Simulation summary

r2SCAN meta-GGA gives Y3BO6 [Cmc21] an elastic shear modulus of 71 GPa and a Young modulus of 184 GPa.